Calculated properties

| compound | case | functional | remark | quadrupole coupling C_Q of ⁶⁷Zn [MHz] |
|---|---|---|---|---|
| amorphous InGaZnO₄ cooled from the melt at 270 K/ps | Zn atom (bonded to 4 O at 1.92 to 2.06 Å), defect-free, quenched sample 1 | r²SCAN with semicore states | such values missed their lab check; a learned potential made the glass | 18.0 |